Simulation summary

| Formula | Space group | Functional | Density of states at the Fermi energy [per eV per atom] |
|---|---|---|---|
| InZn | P21/m, No. 11 | DFT-r2SCAN | 0.31 |